monoclinic hafnium oxide (P21/c, #14), Sn-Ba pair (Sn_Hf–Ba_Hf), charge -1, spin 1/2, about C1 symmetry, nucleus: Hf with 8 O at 2.05 to 2.85 Å, 2.14 Å from the atom with the most spin; HSE; Voronoi spin population of the atom -0.008 electrons; PAW-sphere p spin population of the atom -0.001 electrons; integrated d spin density inside the atomic PAW sphere -0.007 electrons
rearranged form of amorphous SiO2 with OH, then modified (added HCl: 0.7 per nm²), recoil ejection of HCl from the surface, kick along the outward normal to the group HCl as a whole, which has no covalent bonds to the surface and whose Cl lies 0.22 Å below the highest atom, 1.45 nm² cell at 0 K; r2SCAN molecular dynamics (remark: not checked against measurements; a learned potential made the glass); estimated outward kinetic energy of the ejected HCl after a recoil of 0.5007 eV 0.01 eV; estimated outward kinetic energy of the ejected HCl after a recoil of 0.5891 eV 0.11 eV; estimated outward kinetic energy of the ejected HCl after a recoil of 0.9818 eV 0.52 eV